Calculated properties

Q: What does rVV10 give for C6H8Cl2N2Ni (P2/c, #13) (under 1.5 GPa)?
A: The lowest optical phonon at the zone centre (negative if imaginary) is 28.33 cm⁻¹.